Relaxed structures from a DFT study of an O vacancy near the interface of HfO2/SiO2 on Si(110)

They can include metastable forms and reference structures, such as a clean host or a free molecule. Learned potentials proposed many of the starting structures, and made any amorphous part.

A periodic cell (H8Hf68O259Si244, charge +1, net moment 1 μB), relaxed in HSE06:
579
Lattice="10.8885 11.549 0 -10.8885 11.549 0 -0.6497 0.8591 35.8661" pbc="T T T"
Si 2.414 5.847 0.189
Si 2.41 17.395 0.188
Si -2.853 5.992 0.301
Si 1.192 7.901 0.333
Si -4.161 7.966 0.279
Si 6.729 7.968 0.281
Si -8.333 9.85 0.257
Si 2.559 9.855 0.259
Si -2.972 10.03 0.345
Si -2.858 17.539 0.308
Si 1.184 19.448 0.332
Si 7.921 10.032 0.351
Si -4.112 15.503 0.379
Si 6.782 15.503 0.37
Si -4.376 11.922 0.526
Si 6.518 11.923 0.537
Si -2.768 13.59 0.538
Si 8.125 13.591 0.538
Si -8.287 13.678 0.498
Si 2.604 13.677 0.483
Si 1.127 3.935 0.562
Si -9.638 11.765 0.579
Si 1.248 11.766 0.573
Si 1.126 15.481 0.555
Si 3.944 5.953 2.093
Si 3.942 17.502 2.092
Si -5.568 7.896 2.197
Si 5.322 7.899 2.199
Si -6.989 9.784 2.231
Si 3.905 9.79 2.232
Si -1.531 5.969 2.291
Si -0.149 7.907 2.295
Si -1.541 9.843 2.271
Si -5.524 15.605 2.299
Si 5.368 15.608 2.287
Si -1.538 17.518 2.295
Si -0.154 19.456 2.297
Si -1.541 21.395 2.281
Si -1.43 2.089 2.439
Si -5.7 11.743 2.396
Si 5.197 11.745 2.412
Si -1.433 13.638 2.433
Si -6.945 13.716 2.41
Si 3.949 13.717 2.39
Si -0.102 0.161 2.471
Si -0.175 4.046 2.469
Si -0.106 11.71 2.462
Si -0.178 15.597 2.459
Si 2.611 5.976 4.12
Si 2.608 17.526 4.121
Si -2.862 5.984 4.223
Si -4.252 7.88 4.17
Si 1.21 7.88 4.216
Si 6.634 7.886 4.174
Si -8.306 9.778 4.208
Si -2.879 9.796 4.207
Si 2.586 9.785 4.206
Si 8.012 9.8 4.221
Si -4.234 11.721 4.224
Si -4.214 15.608 4.249
Si 6.678 15.61 4.236
Si -2.87 17.534 4.225
Si 1.202 19.426 4.219
Si 1.228 4.078 4.326
Si -9.622 11.721 4.325
Si 1.265 11.724 4.312
Si 6.658 11.725 4.251
Si -8.328 13.694 4.307
Si -2.892 13.657 4.262
Si 2.559 13.697 4.277
Si 8.001 13.658 4.272
Si 1.225 15.629 4.314
Si 3.941 5.964 6.091
Si -5.584 7.873 6.107
Si 5.298 7.885 6.108
Si -6.936 9.792 6.133
Si -1.511 9.796 6.134
Si 3.952 9.807 6.134
Si -5.595 11.73 6.121
Si 5.306 15.601 6.142
Si 3.935 17.516 6.097
Si -1.503 2.117 6.189
Si -0.145 4.051 6.237
Si -1.506 5.972 6.15
Si -0.13 7.88 6.151
Si -0.155 11.731 6.161
Si 5.3 11.739 6.156
Si 10.74 11.731 6.178
Si -6.935 13.67 6.201
Si -1.507 13.669 6.175
Si 3.954 13.675 6.161
Si -5.585 15.595 6.161
Si -0.152 15.606 6.22
Si -1.52 17.522 6.152
Si -0.14 19.427 6.156
Si -1.511 21.349 6.154
Si 2.602 5.947 8.049
Si -4.249 7.866 8.037
Si 1.263 7.883 8.049
Si 6.629 7.884 8.038
Si -9.636 11.734 8.045
Si -4.233 11.735 8.016
Si 1.235 11.74 8.03
Si -2.863 5.961 8.062
Si -8.297 9.801 8.066
Si -2.888 9.786 8.052
Si 2.595 9.817 8.068
Si 7.999 9.804 8.075
Si 6.653 11.744 8.073
Si -8.29 13.666 8.138
Si -2.877 13.67 8.095
Si 2.589 13.671 8.073
Si 8.025 13.67 8.119
Si -4.246 15.585 8.1
Si 1.229 15.592 8.133
Si 6.66 15.588 8.068
Si -2.897 17.517 8.053
Si 2.596 17.503 8.063
Si 1.232 19.431 8.067
Si 1.234 4.034 8.156
Si -1.429 5.966 9.928
Si -1.471 9.768 9.934
Si -5.612 11.733 9.901
Si -0.189 11.726 9.865
Si -1.488 17.517 9.92
Si -0.148 23.282 9.891
Si -1.456 2.114 10.029
Si 3.924 5.924 10.014
Si -5.624 7.868 9.951
Si -0.075 7.874 9.964
Si 5.259 7.879 9.954
Si -6.964 9.805 10.02
Si 3.922 9.818 10.031
Si 5.281 11.744 9.979
Si -1.479 13.687 10
Si 3.908 13.677 10.019
Si 5.323 15.565 10.004
Si 3.929 17.466 10.028
Si -0.144 19.44 9.972
Si -1.498 21.369 9.981
Si -0.103 4.04 10.11
Si -6.979 13.665 10.117
Si -5.589 15.568 10.051
Si -0.141 15.617 10.058
Si -4.094 11.71 11.65
Si 1.136 11.723 11.737
Si -2.788 5.984 11.797
Si -4.174 7.862 11.781
Si 6.749 7.892 11.751
Si -9.735 11.731 11.791
Si 2.381 13.707 11.843
Si 6.87 15.558 11.801
Si -2.832 17.514 11.809
Si 1.277 7.839 11.903
Si -8.378 9.818 11.946
Si -2.788 9.771 11.871
Si 8.064 9.836 11.929
Si 6.68 11.762 11.853
Si -2.822 13.647 11.933
Si -4.157 15.59 11.936
Si 1.244 19.391 11.867
Si 2.612 5.909 12.004
Si 2.529 9.83 11.967
Si 8.121 13.596 11.983
Si 2.56 17.475 11.983
Si -8.426 13.669 12.059
Si 1.043 15.608 12.115
Si 1.103 4.035 12.181
Si -5.559 11.794 13.38
Si 5.387 15.619 13.524
Si 5.437 8.024 13.639
Si 5.163 11.965 13.604
Si 3.844 13.869 13.591
Si -5.508 7.976 13.679
Si -6.801 9.873 13.689
Si 4.101 9.905 13.739
Si -0.141 11.731 13.665
Si -0.123 23.255 13.723
Si -1.607 5.987 13.804
Si 4.138 6.062 13.8
Si -0.089 7.784 13.789
Si -1.399 9.713 13.814
Si -6.82 13.667 13.783
Si -5.535 15.608 13.846
Si -1.617 17.543 13.788
Si 4.087 17.519 13.795
Si -0.086 19.322 13.765
Si -1.391 21.236 13.841
Si -1.686 13.47 14.02
Si -1.66 1.896 14.115
Si -0.432 3.989 14.147
Si -0.449 15.547 14.117
H -4.713 11.895 14.566
O -9.66 11.861 14.714
O 1.204 11.913 14.651
H -2.598 6.191 14.898
O 6.376 8.347 14.943
H 5.873 12.232 14.856
H -2.589 17.742 14.898
O -4.574 8.403 14.966
O 3.301 14.309 15.118
O 0.822 7.791 15.191
O -2.208 9.488 15.242
O 5.643 15.48 15.193
O 0.81 19.319 15.174
O -7.025 9.853 15.334
O -2.725 13.062 15.295
O 3.519 16.999 15.283
O -2.126 20.881 15.281
O 3.847 9.666 15.362
O 8.257 13.034 15.41
O -4.893 15.242 15.382
O -6.864 13.544 15.495
O 0.217 15.764 15.637
O 0.268 4.225 15.655
Si 4.119 15.556 15.835
Si 7.282 9.239 15.927
Si -3.651 9.283 15.939
O 6.861 10.799 16.105
O -4.107 10.838 16.25
Si 1.241 11.552 16.21
O 0.412 10.168 16.327
Si -9.669 11.508 16.279
Si -5.767 14.331 16.402
O 0.41 21.665 16.385
Si -3.335 12.228 16.532
Si 0.923 20.138 16.547
Si 0.894 8.641 16.55
Si 7.625 12.139 16.631
Si -7.455 9.91 16.866
Si 3.424 9.908 16.879
O 2.689 11.353 16.879
O -8.25 11.314 17.012
O -10.419 12.677 17.039
O 0.483 12.677 17.021
O 2.444 20.188 17.095
Si -0.123 4.511 17.186
O 2.378 8.696 17.192
Si -0.173 16.042 17.169
O -3.678 8.496 17.327
O 7.172 8.506 17.347
O -4.62 13.224 17.282
O -1.536 16.916 17.323
O -1.468 5.404 17.352
O 4.054 15.449 17.422
O 6.542 12.963 17.536
O -0.116 8.076 17.647
O 8.789 11.649 17.647
O -6.449 15.105 17.604
O -2.244 11.976 17.663
O -0.013 19.544 17.692
O -0.466 3.184 18.034
O 1.08 5.273 17.965
O -0.505 14.707 18.006
O 1.002 16.797 17.984
O -6.379 9.894 18.079
O 4.494 9.932 18.09
Si 0.453 1.93 18.413
Si 0.454 13.485 18.392
O -3.832 5.891 18.62
O -3.871 17.451 18.624
Si -2.244 5.764 18.702
Si -2.282 17.308 18.678
O -8.975 13.868 19.01
O 1.907 13.877 19.001
Si -4.504 13.411 19.103
Si 6.519 13.351 19.117
O -1.92 18.875 19.131
O -1.921 7.342 19.165
Hf -4.049 7.938 19.154
Si -0.443 8.056 19.206
O -3.684 14.748 19.245
Hf -4.056 19.501 19.173
Si -0.414 19.53 19.231
O 7.309 14.716 19.349
Hf 3.652 15.266 19.335
Hf -7.31 15.28 19.396
Hf 9.113 11.12 19.498
Hf -1.831 11.2 19.451
Si 1.244 5.616 19.565
O -6.129 7.887 19.642
Si -6.697 9.453 19.631
O -0.139 12.577 19.628
Si 1.211 17.06 19.59
O -0.126 1.026 19.657
O 4.757 7.935 19.666
Si 4.213 9.512 19.652
O 2.835 5.637 19.779
O -3.208 9.666 19.804
O -3.767 12.156 19.805
O -5.968 13.572 19.787
O 5.013 13.606 19.756
O 2.795 17.087 19.805
O 0.59 7.059 19.933
O -0.561 9.506 19.913
O 7.709 9.623 19.884
O 7.27 12.165 19.982
O 0.553 18.499 20.002
O -0.523 20.967 19.968
O -1.892 4.986 20.075
O -8.182 9.783 20.113
O 2.726 9.833 20.137
O -1.944 16.525 20.056
O 0.594 4.442 20.448
O 0.522 15.903 20.475
O -5.919 16.327 20.53
O 5.016 16.35 20.486
Hf -3.898 4.559 20.718
O -5.701 10.098 20.723
O 5.238 10.154 20.719
Hf -3.935 16.127 20.701
O -4.183 6.736 20.993
O -4.225 18.27 21
Hf -9.286 12.98 21.077
Hf 1.585 13.04 21.069
O -7.908 14.497 21.147
O 2.992 14.506 21.12
Hf 4.449 6.667 21.416
O -1.946 11.376 21.449
Hf 4.507 18.201 21.431
O 9.036 11.265 21.534
Hf -4.024 10.758 21.552
Hf 6.908 10.771 21.612
O -7.717 12.024 21.807
O 3.139 12.049 21.802
Hf -0.791 4.616 21.905
Hf -0.825 16.296 21.918
O 3.055 7.992 22.019
O -10.164 11.192 21.981
O 0.669 11.227 21.969
Hf -6.312 13.657 22.019
Hf 4.577 13.662 21.979
O -4.503 14.595 22.011
O 3.104 19.52 22.021
O -1.342 7.534 22.077
Hf -8.395 9.986 22.137
Hf 2.457 10.022 22.145
O 6.378 14.633 22.067
O -1.373 18.943 22.097
Hf -0.914 9.504 22.191
Hf -0.909 20.949 22.229
O -2.785 5.054 22.494
O -3.14 9.237 22.519
O -2.877 16.584 22.502
O -5.237 12.001 22.618
O 5.641 12.018 22.624
O -3.1 20.744 22.588
O -1.466 2.852 22.686
O -1.439 14.507 22.702
O 0.993 2.161 22.805
O 3.348 5.6 22.779
Hf -3.133 7.145 22.786
O 1.008 13.721 22.832
O 3.415 17.132 22.793
Hf -3.201 18.671 22.818
O 0.914 8.821 22.936
O 0.945 20.317 22.921
O 0.464 5.572 22.974
O 0.54 17.107 22.977
O -5.264 7.398 23.098
O 5.57 7.413 23.09
Hf 10.13 12.406 23.234
Hf -0.771 12.494 23.252
Hf 1.735 7 23.442
Hf 1.795 18.526 23.454
O 3.752 14.447 23.721
O -7.161 14.47 23.719
Hf -3.332 14.511 23.734
O -7.096 10.012 23.76
O 3.756 10.032 23.759
O -1.173 10.543 23.842
Hf 7.563 14.43 23.754
O 8.217 12.495 23.873
O -2.659 12.614 23.891
O -1.094 22.018 23.883
O 5.979 16.229 24.448
O -4.94 16.255 24.436
Hf -6.908 16.424 24.527
Hf 4.016 16.395 24.539
Hf -5.993 8.486 24.625
Hf 4.845 8.502 24.622
O -4.592 10.122 24.634
O 6.26 10.122 24.612
Hf -5.914 11.669 24.583
Hf 4.948 11.682 24.578
O -2.564 6.751 24.738
Hf -8.987 13.848 24.741
Hf 1.903 13.861 24.741
O -2.571 18.255 24.743
O 3.3 7.119 24.815
O -4.872 13.442 24.774
O 6.049 13.413 24.806
O 3.349 18.662 24.83
O -10.69 12.69 24.997
O 0.181 12.718 25.012
O 2.065 4.285 25.263
O -7.751 12.333 25.25
O 3.116 12.335 25.258
O 2.09 15.838 25.271
O 0.668 6.809 25.351
Hf -2.616 10.539 25.434
Hf 8.262 10.525 25.404
O 0.696 18.354 25.353
O -2.941 3.513 25.638
O -2.969 15.09 25.642
Hf -3.737 5.446 26.002
O -5.025 7.081 26.001
O -1.169 9.232 25.967
Hf -3.767 17.006 26.019
O -5.053 18.644 25.987
O -1.232 20.724 25.982
Hf -1.1 7.351 26.11
Hf -1.093 18.856 26.109
O -2.002 12.032 26.48
O 8.905 12.005 26.457
O 3.873 5.423 26.646
O -6.372 9.234 26.595
O 4.48 9.234 26.591
O -5.617 11.813 26.634
O 5.232 11.808 26.633
Hf -4.466 13.902 26.728
Hf 6.433 13.901 26.749
O 3.892 16.968 26.659
Hf 1.734 5.681 26.805
Hf 1.751 17.233 26.814
O -9.293 13.599 26.878
O 1.591 13.609 26.887
Hf -10.985 12.067 27.047
O -3.519 9.83 27.088
O 7.339 9.869 27.071
Hf -0.103 12.081 27.058
O -6.494 14.115 27.203
O 4.405 14.12 27.209
O -2.304 6.141 27.311
O -2.317 17.684 27.321
O -9.154 10.834 27.371
O 1.725 10.847 27.382
Hf -7.64 12.352 27.41
Hf 3.24 12.36 27.416
O -4.684 15.831 27.401
O 6.23 15.832 27.401
Hf -6.429 7.341 27.466
Hf 4.437 7.341 27.463
O 0.134 4.676 27.573
O 2.428 7.547 27.603
O 0.142 16.229 27.574
O 2.448 19.098 27.606
Hf -5.169 10.206 27.924
Hf 5.692 10.211 27.915
O -0.137 7.429 27.969
O -0.123 18.961 27.968
Hf 1.109 9.05 28.275
Hf 1.117 20.588 28.274
Hf -6.502 15.736 28.432
Hf 4.398 15.744 28.433
O -0.428 1.761 28.472
O 2.448 4.556 28.464
O -0.506 10.459 28.488
O -4.059 13.217 28.504
O 6.838 13.176 28.506
O -0.425 13.315 28.489
O 2.458 16.11 28.478
O -0.494 22.004 28.486
Hf 1.027 3.051 28.704
Hf 1.034 14.606 28.71
O -5.547 8.509 28.943
O 5.328 8.506 28.93
Hf -1.128 5.685 28.978
O -6.602 11.44 29.004
O 4.279 11.443 29.012
Hf -1.129 17.228 28.983
O -6.004 17.616 29.029
O 4.902 17.619 29.036
O -8.261 13.383 29.257
O 2.631 13.389 29.265
O -2.849 11.314 29.646
O -2.636 4.632 29.73
O 8.063 11.303 29.677
O -2.64 16.178 29.733
Si -1.388 10.657 29.844
Si -1.36 22.206 29.854
Si -3.579 12.726 29.953
Si 7.319 12.71 29.965
O 0.189 4.354 30.131
O 1.734 8.959 30.077
O 0.186 15.904 30.135
O 1.741 20.505 30.076
O 4.679 14.849 30.328
O -6.224 14.85 30.33
O -1.699 9.198 30.361
O -1.643 20.747 30.386
O -1.165 6.767 30.631
Hf -5.536 7.227 30.65
Hf 5.353 7.23 30.637
Hf -6.789 12.69 30.587
Hf 4.104 12.695 30.593
O -2.555 13.751 30.636
O 8.332 13.754 30.634
O -1.17 18.308 30.635
O -0.481 11.496 30.875
O -4.864 12.467 30.886
O 6.029 12.458 30.893
O -0.447 23.057 30.871
O -3.673 19.137 31.023
Si -2.718 3.754 31.074
O -3.675 7.562 31.057
Si -2.721 15.299 31.077
Si -2.114 7.916 31.22
Si -2.111 19.466 31.219
O -6.904 8.4 31.387
O 3.985 8.401 31.376
Si 2.393 8.492 31.498
Si 2.392 20.039 31.5
O 0.429 2.33 31.634
O 0.42 13.873 31.629
Si 0.052 3.911 31.704
Si 0.047 15.456 31.705
Si -5.702 15.602 31.725
Si 5.192 15.6 31.726
O 4.827 17.145 31.712
O -6.051 17.151 31.706
O 1.794 7.049 31.92
O -4.106 15.454 31.881
O 6.789 15.465 31.881
O 1.792 18.596 31.919
O -1.498 4.096 32.107
O -7.583 11.776 32.126
O 3.302 11.782 32.128
Si -11.096 12.461 32.134
Si -0.222 12.457 32.129
O -1.502 15.643 32.11
O 1.108 4.666 32.66
O 1.994 9.523 32.66
O 1.105 16.21 32.66
O 1.988 21.073 32.659
O -1.887 8.325 32.767
O -6.462 14.674 32.837
O 4.44 14.659 32.833
O -1.913 19.855 32.775
O -1.596 12.671 32.944
O 9.301 12.667 32.945
Si -8.599 11.032 33.141
Si 2.285 11.034 33.139
O -10.007 11.809 33.112
O 0.871 11.801 33.1
Si 1.295 6.198 33.187
Si 1.292 17.744 33.186
O -0.173 6.616 33.683
O -0.176 18.162 33.679
Si -1.298 7.675 34.099
Si -1.306 19.213 34.102
O 2.28 6.407 34.477
Si -1.91 12.698 34.519
Si 8.983 12.697 34.521
Si -6.515 14.615 34.466
Si 4.376 14.61 34.463
O 2.277 17.956 34.476
O -8.137 10.93 34.703
O 2.747 10.938 34.701
O -2.458 6.887 34.9
O -2.7 11.331 34.906
O 8.194 11.33 34.912
O -2.72 14.039 34.947
O 8.17 14.038 34.946
O 2.836 14.617 34.948
O -2.456 18.419 34.911
H -5.712 8.789 34.954
O -0.615 8.823 35.011
H 5.179 8.796 34.956
O -5.825 13.245 35.002
O 5.059 13.243 35.017
O -8.05 14.617 34.966
O -5.753 15.96 34.976
O 5.141 15.955 34.967
O -0.624 20.366 35.011
O -0.492 12.784 35.245
O -0.491 1.24 35.252
H -0.472 4.618 35.295
H -0.469 16.164 35.284
